{"formula": "Ru_Al substitutional defect at the coincidence interface between Al₃Sc(111) and O-terminated SiO₂(0001) (α-quartz)", "case": "A = 0.87 nm² per solute, coincidence lattice of 3:4 surface meshes, azimuthal rotation 30°, SiO₂ strained by 1.7% and 1.7%", "xc": "RPBE", "remark": "not checked against measurements; an idealized interface, with no sites tried inside the SiO2; the partner has distorted; a lower structure may exist; the solute relaxes over 1 Å off that site", "solute segregation energy to the energetically preferred site from a substitutional site in bulk Al₃Sc (negative if bound) [eV]": -0.45}
{"formula": "Ru substituting for Al at the Σ3 (112)[1-10] symmetric tilt grain boundary in L12 Al3Sc", "case": "substituting on the most compressed Al site, one solute atom per 1.64 nm²", "xc": "DFT-r2SCAN", "remark": "not checked against measurements", "impurity segregation energy with respect to a substitutional lattice site in bulk Al₃Sc (negative if bound) [eV]": -0.21}